DFT results

UPb2(100) surface [Cmmm, #65], 6.7 Å film | HSE | calculated band gap: 0.00 eV
Rb2AgRhCl6 [Fm-3m, #225] | vdW-DF | hole mass (harmonic mean over directions): 2.709 m_e
TaPt2Ni [Pmmn], Ti substituting for Ta, 1 in 8 | GGA-PBEsol | density of states within about 0.4 eV of the Fermi level: 0.565 states/eV per atom
LaPtBi [P63mc] | SG4 | density of states within about 0.4 eV of the Fermi level: 0.339 states/eV per atom
In2S2Se [I41md], P substituting for S, 1 in 16 | vdW-DF-C09 | net spin moment of the cell: 1 μB | largest spin moment on one atom: 0.595 μB
AgBC4N4 [P-43m, #215], bromine-for-nitrogen substitution, 1 in 16 | HISS (remark: doubtful) | calculated widest gap near the Fermi level: 3.261 eV
TaSe2, sheet | r²SCAN+D3(BJ) | work function: 5.55 eV
Cu2Ge3O8(100) surface [C2/m, #12], 9.6 Å film | r²SCAN+D3(BJ) (remark: not the ground state; doubtful: it includes the strain energy of another functional's geometry) | surface energy: 0.85 J/m²